formula, space group, system, functional, remark, result
lithium monophosphide (LiP), "P21/c, no. 14", "(0 1 0) face, 4.9 Å thick film", GGA-PBEsol, -, calculated bandgap energy 0.00 eV
AgLa8Sn2, "C2/m, no. 12", "(0 1 0) face, 8.0 Å thick film", HSE06, doubtful: it includes the strain energy of another functional's geometry, surface energy 0.75 J/m²
F6Ni2Sr, "P-31m, no. 162", -, LDA+U, -, calculated width of the largest electronic gap close to EF 4.659 eV; calculated highest occupied to lowest unoccupied eigenvalue gap 4.659 eV
Co6Pd, "P-3m1, no. 164", -, GGA-PBEsol, -, E_form 0.06 eV atom⁻¹
PbSi2Ge3, C2221, -, PET-OMat-S (machine-learned potential), -, arithmetic mean of the Voigt and Reuss shear moduli 36.65 GPa; Hill-averaged Young's modulus 90.25 GPa; frequency of the highest optical mode at Γ in the computed cell 370.6 cm^-1; Poisson's ratio (Voigt–Reuss–Hill average) 0.231; longitudinal wave velocity of the polycrystalline aggregate 4.440 km s⁻¹; aggregate shear-wave velocity VS 2.625 km s⁻¹
Al2InN4Sc, "P3m1, no. 156", "(11-20) face, 5.0 Å thick film", HSEsol, -, calculated Eg^dir 2.028 eV
Hf3NTi, "Pm-3m, no. 221", -, HSE06, -, K0 158 GPa
ordered PbS0.8Te0.2, "Immm, no. 71", "(0 0 1) face, 10.6 Å thick film", HSE06, -, electron affinity χ 4.29 eV